Simulation summary

We ran PET-OMat-S (machine-learned potential) on Ga2AlSb3 (space group I-4m2) (+2.4% uniaxial strain along [100]) and found that its strain-induced change in total energy is 3.853 meV per atom and its longitudinal stress in uniaxial tension (+) or compression (−) is 1.662 GPa.